Calculated properties

Compound	Symmetry	Case	Theory	Work function [eV]
BaY$_2$S$_3$ (10$\bar{1}$0) surface	P$\bar{3}$m1, #164	outermost layer S (out of YS), subsurface Y (out of YS) and BaS	r²SCAN	3.45